Calculated properties

BaZrO3 (perovskite, 8 f.u.) with Al-for-Zr substitution (×2) and O vacancy (×1), putative ground state (lowest found), stress-free, Amm2, pseudocubic a ≤ b ≤ c, single domain at 0 K, constant-strain (clamped) response
functional: PBEsol
remark: the same calculation in r2SCAN+rVV10 missed its lab check
minimum principal static relative permittivity: 36.6
intermediate principal static relative permittivity: 38.1
highest principal value of the static permittivity tensor: 53.5

rutile TiO2 with 4 Ti replaced by Sb, plus 1 Ti vacancy, per 12 formula units, lowest arrangement found, stress-free, space group Pmm2, the ideal rutile cell's axes a ≤ b, single domain at 0 K and fixed strain
functional: r2SCAN+rVV10 with PBEsol's Born charges and ε∞
remark: this method missed its lab check; the rutile cell can't hold a distortion that may lower it; a very soft mode makes the permittivity uncertain along one axis; functionals disagree over twofold along one direction; the cell is polar, so this may be a frozen ferroelectric's response; undoped rutile TiO2 comes out much too soft
minimum principal static relative permittivity: 39.5
intermediate principal static relative permittivity: 81.6
highest principal value of the static permittivity tensor: 234

Ca4Ti3O10 (Ruddlesden-Popper), (001) film at +2% biaxial strain, space group Pc, the ideal Ruddlesden-Popper cell's axes a ≤ b, single domain at 0 K and fixed strain
functional: r2SCAN+rVV10 with PBEsol's Born charges and ε∞
remark: this method missed its lab check; the Ruddlesden-Popper cell can't hold tilts that may lower it; the cell is polar, so this may be a frozen ferroelectric's response
minimum principal static relative permittivity: 28.5
intermediate principal static relative permittivity: 80.1
highest principal value of the static permittivity tensor: 82.4

La/Na co-substituted Sr4Ti3O10 (Ruddlesden-Popper phase, 1 La and 1 Na replacing Sr in 2 f.u.), lowest-energy ordering found, zero-stress cell, space group P1, in-plane axes of the ideal RP cell labeled a ≤ b, single domain at 0 K under fixed strain
functional: r2SCAN+rVV10 with PBEsol's Born charges and ε∞
remark: this method missed its lab check; the Ruddlesden-Popper cell can't hold tilts that may lower it; the cell is polar, so this may be a frozen ferroelectric's response; its force constants are noisier than usual
minimum principal static relative permittivity: 25.9
intermediate principal static relative permittivity: 128
highest principal value of the static permittivity tensor: 169

rutile-phase TiO2 containing 1 Sc in place of Ti and 1 Cl in place of O per 16 formula units, lowest-energy ordering found, stress-free Cm structure, ideal rutile setting with a ≤ b, clamped single-domain response at 0 K
functional: PBEsol
remark: the same calculation in r2SCAN+rVV10 missed its lab check; the rutile cell can't hold a distortion that may lower it; the cell is polar, so this may be a frozen ferroelectric's response; undoped rutile TiO2 comes out much too soft
minimum principal static relative permittivity: 33.4
intermediate principal static relative permittivity: 166
highest principal value of the static permittivity tensor: 252

8-formula-unit SrTiO3 perovskite supercell with 2 Bi substituted for Sr and 2 Sc for Ti, single special quasi-random cell, stress-free bulk, Cc, pseudocubic a ≤ b ≤ c, single domain, 0 K, fixed strain
functional: LDA
remark: the same calculation in r2SCAN+rVV10 missed its lab check; the cell is polar, so this may be a frozen ferroelectric's response; omits the quantum motion that keeps real SrTiO3 non-polar
minimum principal static relative permittivity: 35.2
intermediate principal static relative permittivity: 51.7
highest principal value of the static permittivity tensor: 98.0

perovskite-phase LaLuO3, film with -2% biaxial strain in the (111) plane, P21/c symmetry, pseudocubic frame with a ≤ b ≤ c, single-domain state at constant strain and 0 K
functional: LDA
remark: not checked against measurements
minimum principal static relative permittivity: 24.0
intermediate principal static relative permittivity: 26.8
highest principal value of the static permittivity tensor: 31.2

8-formula-unit BaZrO3 perovskite supercell with 1 Y substituted for Zr and 1 F for O, minimum-energy arrangement among those tried, cell and ions relaxed to zero stress, Cm, pseudocubic directions a ≤ b ≤ c, single-domain state, fixed cell, 0 K
functional: LDA
remark: the same calculation in r2SCAN+rVV10 missed its lab check; the cell is polar, so this may be a frozen ferroelectric's response
minimum principal static relative permittivity: 36.8
intermediate principal static relative permittivity: 46.2
highest principal value of the static permittivity tensor: 46.9

yttrium- and molybdenum-doped TiO2 anatase (2 Y and 1 Mo in place of titanium in 16 formula units), stress-free P1 cell, most stable atomic arrangement found, axes from the ideal anatase lattice (a ≤ b), evaluated for a single domain at 0 K with strain clamped
functional: PBEsol
remark: the same calculation in r2SCAN+rVV10 missed its lab check; the cell is polar, so this may be a frozen ferroelectric's response
minimum principal static relative permittivity: 23.4
intermediate principal static relative permittivity: 47.2
highest principal value of the static permittivity tensor: 50.8

perovskite-phase BaTiO3 with 1 yttrium substituted for titanium and 1 hydrogen interstitial for every 8 formula units, most stable configuration found, fully relaxed, P1 symmetry, pseudocubic a ≤ b ≤ c, clamped single-domain values at 0 K
functional: PBEsol
remark: the same calculation in r2SCAN+rVV10 missed its lab check; the cell is polar, so this may be a frozen ferroelectric's response
minimum principal static relative permittivity: 24.3
intermediate principal static relative permittivity: 36.2
highest principal value of the static permittivity tensor: 55.8

Sr5Sn4O13 (Ruddlesden-Popper), σ = 0, space group Cmc2_1, a ≤ b in the ideal RP cell, single domain, T = 0 K, clamped lattice
functional: r2SCAN+rVV10 with PBEsol's Born charges and ε∞
remark: not checked against measurements
minimum principal static relative permittivity: 13.9
intermediate principal static relative permittivity: 14.8
highest principal value of the static permittivity tensor: 18.8

RP-phase Sr5Ti4O13 with 1 Zr_Ti per 2 f.u., stress-free, space group P1, the ideal Ruddlesden-Popper cell's axes a ≤ b, single domain at 0 K and fixed strain
functional: PBEsol
remark: the same calculation in r2SCAN+rVV10 missed its lab check; functionals disagree on whether it's polar; the cell is polar, so this may be a frozen ferroelectric's response
minimum principal static relative permittivity: 59.6
intermediate principal static relative permittivity: 260
highest principal value of the static permittivity tensor: 341

Ruddlesden-Popper Ca4Zr3O10, (001) film at -2% biaxial strain, space group P21/c, the ideal Ruddlesden-Popper cell's axes a ≤ b, single domain at 0 K and fixed strain
functional: r2SCAN+rVV10 with PBEsol's Born charges and ε∞
remark: not checked against measurements; the Ruddlesden-Popper cell can't hold tilts that may lower it
minimum principal static relative permittivity: 22.8
intermediate principal static relative permittivity: 26.8
highest principal value of the static permittivity tensor: 35.6

perovskite SrZrO3 with 1 Mg for Zr and 2 Ta for Zr in 8 formula units, lowest arrangement found, stress-free, space group P-1, pseudocubic axes a ≤ b ≤ c, single domain at 0 K and fixed strain
functional: r2SCAN+rVV10 with PBEsol's Born charges and ε∞
remark: this method missed its lab check
minimum principal static relative permittivity: 32.0
intermediate principal static relative permittivity: 34.3
highest principal value of the static permittivity tensor: 46.1

8-formula-unit SrHfO3 perovskite supercell with 1 In substituted for Hf and 1 F for O, most stable configuration found, fully relaxed, P1 symmetry, pseudocubic a ≤ b ≤ c, clamped single-domain values at 0 K
functional: LDA
remark: the same calculation in r2SCAN+rVV10 missed its lab check
minimum principal static relative permittivity: 22.1
intermediate principal static relative permittivity: 24.6
highest principal value of the static permittivity tensor: 27.1

rutile TiO2 with 2 Ti replaced by W, plus 1 Ti vacancy, per 16 formula units, lowest-energy supercell configuration found, free of stress, orthorhombic Fmm2, undistorted rutile cell axes a ≤ b, single domain at 0 K, clamped cell
functional: PBEsol
remark: the same calculation in r2SCAN+rVV10 missed its lab check; a very soft mode makes the permittivity uncertain along one axis; functionals disagree on whether it's polar; the cell is polar, so this may be a frozen ferroelectric's response; undoped rutile TiO2 comes out much too soft
minimum principal static relative permittivity: 263
intermediate principal static relative permittivity: 338
highest principal value of the static permittivity tensor: 570

rutile-phase TiO2 doped substitutionally with 1 Bi in place of Ti and interstitially with 1 H per 16 formula units, lowest-energy ordering found, stress-free lattice, symmetry P1, ideal rutile axes chosen so that a ≤ b, single domain, mechanically clamped response at 0 K
functional: LDA
remark: the same calculation in r2SCAN+rVV10 missed its lab check; the rutile cell can't hold a distortion that may lower it; functionals disagree on how polar it is; the cell is polar, so this may be a frozen ferroelectric's response; undoped rutile TiO2 comes out much too soft
minimum principal static relative permittivity: 138
intermediate principal static relative permittivity: 219
highest principal value of the static permittivity tensor: 289

rutile-phase TiO2 doped substitutionally with 1 Dy in place of Ti and interstitially with 1 H per 16 formula units, lowest-energy ordering found, stress-free lattice, symmetry P1, ideal rutile axes chosen so that a ≤ b, single domain, mechanically clamped response at 0 K
functional: r2SCAN+rVV10 with PBEsol's Born charges and ε∞
remark: this method missed its lab check; the rutile cell can't hold a distortion that may lower it; the cell is polar, so this may be a frozen ferroelectric's response; undoped rutile TiO2 comes out much too soft
minimum principal static relative permittivity: 169
intermediate principal static relative permittivity: 219
highest principal value of the static permittivity tensor: 267